DFT results

According to PET-OMAD-S (machine-learned potential), ordered Al0.5Ga0.5Sb [P-4m2, tetragonal] has a shear modulus (Hill average) of 27.87 GPa, a Young's modulus (Hill average) of 70.01 GPa, an energy of mixing from GaSb and AlSb in the F-43m structure of 3.818 meV/atom, a Poisson's ratio (Hill average) of 0.256, a longitudinal speed of sound in a polycrystal of 4.165 km/s and a transverse speed of sound in a polycrystal of 2.385 km/s.

According to SevenNet-0 (machine-learned potential), NbTa4HfN6 [Cm, monoclinic] has a shear modulus (Hill average) of 107.6 GPa, a Young's modulus (Hill average) of 289.9 GPa and a highest zone-centre vibration of the computed cell of 631.1 cm⁻¹.

According to MACE-MPA-0 (machine-learned potential), LiY3S3Se2 [P-62m] has a shear modulus (Hill average) of 4.99 GPa, a Young's modulus (Hill average) of 14.36 GPa, an elastic constant C11 of 53.15 GPa, an elastic constant C12 of 46.17 GPa, an elastic constant C13 of 24.19 GPa and an elastic constant C33 of 54.57 GPa.

According to PBE, Zn4HfSnO8 [F-43m] has a shear modulus (Hill average) of 46.90 GPa, a Young's modulus (Hill average) of 127.6 GPa, a highest zone-centre vibration of the computed cell of 730.9 cm⁻¹, a Poisson's ratio (Hill average) of 0.361, a longitudinal speed of sound in a polycrystal of 5.638 km/s and a transverse speed of sound in a polycrystal of 2.632 km/s.